DFT results

Crystal & Symmetry & System & Method & Remark & Initial-state Ge 2p binding-energy shift from the perfect crystal (one atom 2.4 Å from the defect's centre, the 3rd highest in value of 3 sorts there) [eV] & Initial-state Ge 2p binding-energy shift from the perfect crystal (mean over 2 atoms 2.4 Å from the defect's centre, the 2nd highest in value of 3 sorts there) [eV] & Initial-state Ge 2p binding-energy shift from the perfect crystal (one atom 2.4 Å from the defect's centre, the highest in value of 3 sorts there) [eV] \\
\hline
zinc-blende SiGe & F-43m & Pt on Si's site, an ordered alloy, charge -2 & DFT (r2SCAN) & such values missed their lab check; metastable, as the same atoms form a lower defect; the ground state's spin is unsure; one k-point can split like atoms by about 0.3 eV & -1.17 & -1.06 & -0.81 \\